short-circuited W(110)/Pca2_1-Hf₀.₅Zr₀.₅O₂(001)/W(110) heterostructure, 8 cation planes thick, ordered alloy, bcc W strained to fit the film, abrupt single-domain model, polarization counted from cubic fluorite, with Ti in place of the metal of the electrode's first plane at its top interface, at the bottom electrode
functional: RPBE on r2SCAN+rVV10 geometries
remark: the same calculation in r2SCAN+rVV10 missed its lab check; a band edge is near the Fermi level in r2SCAN+rVV10, so carriers may spill into the film; electrons in the film probably pin an interface's barrier; includes any change in the interface's bonding
Φn(P away from electrode) − Φn(P toward electrode): -0.64 eV

the reaction Ir(C2H4)2(acac)* → Ir(C2H4)(acac)* + C2H4* on Ir(211) precovered with 7.7 CO per nm², 1.82 nm² cell, acac: acetylacetonate
functional: RPBE//rev-vdW-DF2
remark: DFT didn't follow the whole path; the clean surface's value is doubtful; it binds differently on the clean surface
transition-state destabilisation relative to the clean surface, both energies referenced to the gas (positive = less stable): 5.10 eV

CH₂CCH on the (101) face of Al/Cu-terminated θ-CuAl₂
functional: rev-vdW-DF2
remark: this method missed its lab check
E_f (vs. CH₄(g), H₂(g)): 3.56 eV

gaseous CoCl(NH2), name: amidochlorocobalt
functional: binary-encounter-Bethe (BEB) theory on G0W0 levels//ωB97X-D3(BJ)
remark: not checked against measurements
total cross section for ionization by electron impact at 10 eV: 0.00733 Å²
total cross section for ionization by electron impact at 12 eV: 0.418 Å²
total cross section for ionization by electron impact at 15 eV: 1.62 Å²
total cross section for ionization by electron impact at 20 eV: 3.61 Å²
total cross section for ionization by electron impact at 30 eV: 6.37 Å²
total cross section for ionization by electron impact at 50 eV: 8.85 Å²

ordered Hf₀.₅Zr₀.₅O₂ in Pc, #7, Ti_Hf-Y_Hf, polar orthorhombic phase, Hf and Zr in alternate (001) planes, charge 0, spin 1/2, about C1 symmetry, nucleus: O with 1 Ti at 1.87 Å, 1 Zr at 2.25 Å and 1 Y at 2.55 Å, 2.26 Å from the atom with the most spin
functional: r2SCAN on HSE06 geometries
remark: a lower, rearranged state exists
CQ(¹⁷O): -5.17 MHz
Voronoi spin population of the atom: 0.363 electrons

(111) surface of copper, initially bare, with 13.7 sulfur atoms added per square nanometer, recoil ejection of S from the surface, momentum imparted along the outward normal to the topmost atom, S, held to the surface by 4 S-Cu bonds, 0.66 nm² surface cell at 0 K
functional: r2SCAN molecular dynamics
remark: this method missed its lab check on differences between elements' cohesive energies; from the kinematics of one elastic head-on hit from behind, so not a sputtering threshold
lowest helium-ion bombardment energy capable of producing the threshold recoil: 18.5 eV
lowest neon-ion bombardment energy capable of producing the threshold recoil: 7.69 eV
lowest argon-ion bombardment energy capable of producing the threshold recoil: 7.39 eV
lowest krypton-ion bombardment energy capable of producing the threshold recoil: 9.11 eV
lowest xenon-ion bombardment energy capable of producing the threshold recoil: 11.6 eV
minimum electron kinetic energy needed to reach the recoil threshold: 97.3 keV

clean Ge(100)-p(2×2) buckled-dimer surface after addition of 12.5 F atoms per nm², recoil ejection of GeF from the surface, outward-normal kick to the whole GeF group, 2 Ge-Ge and 2 Ge-F bonds to the surface, Ge 1.73 Å below the highest atom, 1.28 nm² cell, 0 K, one trajectory, 5.754 eV recoil
functional: r2SCAN molecular dynamics
attractive force drawing GeF back to the surface after 15.71 fs: 3.17 eV/Å
attractive force drawing GeF back to the surface after 33.33 fs: 2.14 eV/Å
attractive force drawing GeF back to the surface after 52.95 fs: 0.60 eV/Å
attractive force drawing GeF back to the surface after 75.83 fs: 0.61 eV/Å
attractive force drawing GeF back to the surface after 98.71 fs: 0.77 eV/Å
attractive force drawing GeF back to the surface after 121.6 fs: 0.62 eV/Å

[TiF(OH)₂(H₂O)₃] dissolved in water, octahedral, spin multiplicity 2
functional: ωB97M-V/SMD//B3LYP-D4 with no outer waters
intrinsic atomic orbital partial charge on titanium: 1.38 e
fluorine ligand partial charge from intrinsic atomic orbital analysis: -0.64 e
mean q_IAO per H₂O ligand: 0.14 e
average IAO charge per hydroxide ligand: -0.57 e
most positive H atomic charge (IAO): 0.435 e
unpaired spin population on the Ti atom: 0.98

Si–Si bond scission by HF₂⁻ in water for the silicon model cluster Si(OH)₃–SiH₂F, 3 extra explicit H2O, [etchant] = 1 M, associative pathway
functional: r2SCAN-D4/SMD//B3LYP-D4
remark: this method missed its lab check
free energy of activation ΔG_act (25 °C, max. rise from reactants or any prior minimum): 53.9 kJ mol⁻¹
base-10 logarithm of the per-bond Eyring rate in s⁻¹ at 25 °C and an etchant concentration of 1 mol L⁻¹: 3.4

Si₂N₂O/Si(001), Si atom (bonded to 2 N at 1.74 to 1.76 Å and 2 Si at 2.29 to 2.43 Å; 1.0 Å from the defect's centre; 2.6 Å into the amorphous Si2N2O from the interface) at an N vacancy (charge -1; 3.2 Å into the amorphous Si2N2O from the interface) in a stack
functional: r2SCAN ΔSCF on HSE06 geometries
remark: atoms' shifts narrowly missed their lab check; one small model of the interface; the frozen core made Si's shifts 12% too large in test molecules; includes this model's interface dipole
Si 2p XPS chemical shift from the mean binding energy inside the defect-free silicon: 1.18 eV

rutile GeO2 in P42/mnm, As on Ge's site next to Si on Ge's site, charge +1, atom: Si with 6 O at 1.79 to 1.93 Å, part of the defect
functional: HSE06 ΔSCF on r2SCAN geometries
remark: such values missed their lab check; the frozen core may make Si's shifts 10 to 20% too large
ΔEB(Si 2p) relative to Si_Ge (q = 0): 0.33 eV

unsupported (101̄0) nanosheet of 6 cation layers taken from the wurtzite polymorph of AlN (P6_3mc), bare 3×2 supercell of 92 Å² with 1 La substituting for Al, dopants in the surface cation layer
functional: r2SCAN+rVV10
remark: not checked against measurements
average effective coordination number of La: 2.8
average La–ligand distance in the first coordination shell: 2.278 Å
average atoms-in-molecules (AIM) charge on lanthanum: 1.89 e
mean bond-vector change far from the dopant atoms: 0.00 Å

ordinary Si-Si bond with an additional fluorine atom close to the interface between SiO₂ and Si₀.₇₅Ge₀.₂₅(001) coherently strained to Si, in the Si₀.₇₅Ge₀.₂₅, 1.6 Å away from interface 1
functional: r2SCAN meta-GGA
remark: one site in one model; its depth differs with its charge; not checked against measurements
binding energy with respect to atomic F (positive = exothermic binding), q = 0 → 0: 3.67 eV
binding energy relative to an isolated F atom with the Fermi level at the conduction band minimum of Si₀.₇₅Ge₀.₂₅ (positive = bound): 4.11 eV

zinc-blende ZnS(110), with one H2S for each top Zn, a third of them split into SH and H, band of the wag of SH2 bonded to Zn (mixed with the rock of SH2 bonded to Zn; the lower in wavenumber of 2 such; one mode per cell) at the reacting site after the step S-H* + HfCl4 → S-HfCl3* + HCl, 1.2 nm² cell
functional: r2SCAN+rVV10
remark: the product may have lower forms
harmonic frequency ω: 454 cm^-1
ν̃_harm with H replaced by ²H: 334 cm^-1

hydroxylated wurtzite ZnO(0001), with 5.6 bridging OH per nm², surface Zn atom (bonded to 4 O; 1.2 Å below the adsorbate-free surface's top heavy atom; one of 2 alike) beside the adsorbed product of the step O-H* + O-InMe2* → (O)2InMe* + CH4 (earlier: InMe3 binds at O-H and loses Me as CH4), coverage 0.92 per nm²
functional: PBEsol ΔSCF on r2SCAN+rVV10 geometries
remark: its lab check passed, but had no case like this; the slab has an unscreened polarization field; the slab's own field lowers the top's lines by roughly 0.2 eV against the substrate's; its calibration, in a metal, may not carry over; the product may have lower forms
EB(Zn 2p3/2) (adsorbate-free surface E_vac = 0, calibrated to one experimental line): 1024.46 eV

intermediate 1 on the pathway for Si-N bond scission in SiF₃-NHSi(NH₂)₃ (Si₃N₄ cluster model) by HF plus H₃O⁺ in water, 3 further explicit waters, etchant at 1 mol/L, its parts already together, associative path; at this point: adduct
functional: B3LYP-D4/C-PCM
length of the Si–N bond to the leaving group: 1.732 Å

Si₂Ge≡Si• centre near the HfO₂/SiO₂/Si₀.₇₅Ge₀.₂₅(001) interface, Si₀.₇₅Ge₀.₂₅ pseudomorphically strained to Si, 0.4 Å into the Si0.75Ge0.25 from interface 1, the upper (001) face of Si0.75Ge0.25 against SiO2, total charge -1, reaction: Si-H + H in a bond of the channel → bare Si + H2
functional: HISS + transition-state theory with a kT/h prefactor
remark: one path at one site in one model; the bonds that change differ from those named; the same calculation in HSE06 missed its lab check
log10(kf/s⁻¹) with zero-point energy correction at 125 °C: -1.5
log10(kf/s⁻¹) with zero-point energy correction at 400 °C: 4.6
log10 of the ZPE-corrected reverse rate constant in s⁻¹ at 125 °C: -4.2
log10 of the ZPE-corrected reverse rate constant in s⁻¹ at 400 °C: 3.0

amorphous La2O3, reaction La-O + H2 → La-H + H-O of one molecule with one La-O bond, at one 2.86 Å bond picked as typical, with the attacked La bonded to 8 O, and the leaving O to 4 La at angles of 92°, 93° and 159° to the bond
functional: PBE0-D3(BJ) on r2SCAN+rVV10 geometries
remark: the same calculation in r2SCAN+rVV10 missed its lab check on reaction energies; a learned potential made the glass; other bonds change too; the search is unsure in glasses with a metal; the molecule falls apart with no barrier
energy of the product minus that of the free molecule plus the empty glass: 0.20 eV

polar orthorhombic ZrO₂ (space group Pca2_1) with 6.25% of the cations replaced by Ge and 6.25% by Ti, zero stress, one Zr₂₈Ge₂Ti₂O₆₄ SQS supercell, coherent switching path through the t-phase
functional: DFT-LDA
remark: the same calculation in r2SCAN+rVV10 missed its lab check; the polar phase is strongly distorted; real films switch at far lower fields
intrinsic coercive field from the maximum slope of the switching path, forward: 11.0 MV/cm
intrinsic coercive field from the maximum slope of the switching path, backward: 9.3 MV/cm

diffusive transport of nitrogen along the Σ5[001](310) symmetric tilt GB in tantalum (bcc)
functional: r2SCAN meta-GGA
remark: this method missed its lab check
energy of substitutional N above the most favourable N configuration there: 1.18 eV
interstitial N energy relative to the most stable N site there: 0.00 eV

AlAs in F-43m, recoiling Al atom, bonded to 4 As, 144-atom cell at 0 K, kicked about 3° off [100], 53° from pointing at a bonded neighbour, on a line that passes 1.8 Å from the As atom 4.3 Å ahead, one trajectory after a recoil of 24.8 eV
functional: HSE06 on r2SCAN geometries
remark: not checked against measurements
excess energy of the relaxed damaged cell over the undamaged cell: 6.75 eV

fluorine interstitial close to the amorphous Al₂O₃/amorphous InGaZn₄O₇ interface, 5.3 Å into the amorphous Al2O3 from interface 1, bonded to 2 Al at charge +1, bonded to 1 Al at charge -1, Fermi level at the VBM of amorphous InGaZn4O7, against F2 molecules
functional: HISS
remark: one site in one model; its depth differs with its charge; not checked against measurements
defect formation energy in charge state -1: 0.58 eV

polar orthorhombic (Pca21) Hf0.5Zr0.5O2 with uncompensated vacancies on 3.12% of the O sites, clamped to the polar phase's (111) plane at 0% biaxial strain, in its own lowest orientation, one quasi-random Hf16Zr16O62 cell
functional: r2SCAN+rVV10
mean Hf charge state from Bader partitioning, positive for electron loss: 2.71 e
mean Zr charge state from Bader partitioning, positive for electron loss: 2.55 e
mean O charge state from Bader partitioning, positive for electron loss: -1.36 e

alpha-aluminium oxide, C_Al-La_Al, ground-state structure at each charge state q
functional: DD-r2SCAN
remark: not checked against measurements
lowest eigenvalue of the elastic dipole tensor in charge state +1, with the Fermi level at the VBM (positive for lattice expansion): 27.1 eV
elastic dipole tensor, middle principal component, q = +1, EF at VBM, positive if the defect expands the lattice: 32.9 eV
highest principal component of the elastic dipole tensor, P_max (charge state +1, Fermi level at the valence band maximum, positive for expansion of the host): 41.2 eV